DFT results

At the hybrid DFT (HSE06) level, CaTbMo2O8 (calcium terbium molybdenum oxide) [I-4, no. 82] (remark: 4f levels left out) shows a theoretical least direct gap of 1.59 eV.